{"formula": "CoPtNi2", "sg": "P4mm", "case": "(110) surface, 5.5 Å film", "xc": "DFT (PBEsol)", "net spin moment [μ_B/atom]": 0.92}
{"formula": "hexagonal NiPdLa2Sb2(11-20) slab", "sg": "P-6m2", "case": "6.7 Å film", "xc": "DFT (PBEsol)", "valence band maximum below the vacuum level [eV]": 3.80}